Simulation summary

According to DFT (PBEsol), Zr3TiO8 [P-43m] (-2.4% biaxial strain in the (001) plane) (remark: doubtful) has a m<sub>e</sub>* of 2.14 mₑ.

According to mBJ, La<sub>3</sub>AlO<sub>6</sub> [#148] (at 9 GPa) (remark: doubtful) has a m<sub>e</sub>* of 8.36 mₑ.

At the hybrid DFT (HSE06) level, B<sub>7</sub>N<sub>2</sub>P<sub>2</sub>As<sub>3</sub> [#8] shows a m<sub>e</sub>* of 0.48 mₑ.

At the rev-vdW-DF2 level, Zr<sub>3</sub>PtS<sub>8</sub> [#164] shows a m<sub>e</sub>* of 0.59 mₑ.